Crystal & System & Theory & Shortest bond length Al-Ni [Å] & Longest bond length Al-Ni [Å] & Shortest bond length Al-Al [Å] & Longest bond length Al-Al [Å] & Bond length Al-N (to the adsorbate) [Å] \\
\hline
bare NiAl(110) & surface Al atom (bonded to 6 Ni and 2 Al, and to N of the adsorbate; 0.3 Å above the adsorbate-free surface's top heavy atom; one of 2 alike) beside intact adsorbed SiMe2(NMe2)2, coverage 1.08 per nm² & r²SCAN+rVV10 & 2.51 & 2.75 & 2.85 & 2.89 & 2.31 \\